DFT results

Within r2SCAN, substitutional C at the O site with added H near the interface between amorphous Al<sub>2</sub>O<sub>3</sub> and bixbyite In<sub>2</sub>O<sub>3</sub>(001) (0.4 Å into the a-Al<sub>2</sub>O<sub>3</sub> from interface 1) (remark: one site in one model; the passivant doesn't stay bonded at the defect; its depth differs with its charge; this method missed its lab check) is found to have a relaxed O-H bond length, charge +7 of 0.974 angstrom, a harmonic O-H stretch frequency at charge +7 of 3612 cm⁻¹, an anharmonic ν̃(O–H) stretch, charge state +7 of 3431 cm⁻¹, a harmonic O-D stretch wavenumber at charge state +7 of 2630 cm⁻¹ and an anharmonic O-deuterium stretching vibrational frequency in the +7 charge state of 2533 cm⁻¹.
Within r2SCAN, a V_O–2H complex near the a-HfO<sub>2</sub>/a-SiO<sub>2</sub> interface in model 2 (0.3 Å into the a-HfO<sub>2</sub> from interface 1) (remark: one site in one model; its depth differs with its charge; this method missed its lab check) is found to have a relaxed O-H bond length, charge +2 of 0.970 angstrom, a harmonic O-H stretch frequency at charge +2 of 3611 cm⁻¹, an anharmonic ν̃(O–H) stretch, charge state +2 of 3377 cm⁻¹, a harmonic O-D stretch wavenumber at charge state +2 of 2629 cm⁻¹ and an anharmonic O-deuterium stretching vibrational frequency in the +2 charge state of 2505 cm⁻¹.
an O vacancy with added H and OH near the interface of GeO2 on Ge(001) (0.4 Å into the a-GeO<sub>2</sub> from interface 1) was studied in r2SCAN (remark: one site in one model; this method missed its lab check), where its relaxed O-H bond length, charge 0 equals 0.972 angstrom, its harmonic O-H stretch frequency at charge 0 equals 3598 cm⁻¹, its anharmonic ν̃(O–H) stretch, charge state 0 equals 3368 cm⁻¹, its harmonic O-D stretch wavenumber at charge state 0 equals 2619 cm⁻¹ and its anharmonic O-deuterium stretching vibrational frequency in the 0 charge state equals 2498 cm⁻¹.
defect complex of Ge_Ga and H near the interface of amorphous HfO<sub>2</sub> on amorphous InGaZnO<sub>4</sub> (2.9 Å into the a-InGaZnO<sub>4</sub> from interface 1) was studied in r2SCAN (remark: one site in one model; this method missed its lab check), where its relaxed O-H bond length, charge +2 equals 0.991 angstrom, its harmonic O-H stretch frequency at charge +2 equals 3231 cm⁻¹, its anharmonic ν̃(O–H) stretch, charge state +2 equals 2914 cm⁻¹, its harmonic O-D stretch wavenumber at charge state +2 equals 2352 cm⁻¹ and its anharmonic O-deuterium stretching vibrational frequency in the +2 charge state equals 2186 cm⁻¹.
Within r2SCAN, a Si dangling bond (backed by three Si, a centre of the Pb family) with added OH near the interface of SiO<sub>2</sub> on fully strained Si<sub>0.75</sub>Ge<sub>0.25</sub>(110) (a<sub>∥</sub> = a_Si) (within Si<sub>0.75</sub>Ge<sub>0.25</sub>, 1.0 Å from interface no. 1) (remark: one site in one model; its depth differs with its charge; this method missed its lab check) is found to have a relaxed O-H bond length, charge 0 of 0.966 angstrom, a harmonic O-H stretch frequency at charge 0 of 3729 cm⁻¹, an anharmonic ν̃(O–H) stretch, charge state 0 of 3536 cm⁻¹, a harmonic O-D stretch wavenumber at charge state 0 of 2715 cm⁻¹ and an anharmonic O-deuterium stretching vibrational frequency in the 0 charge state of 2612 cm⁻¹.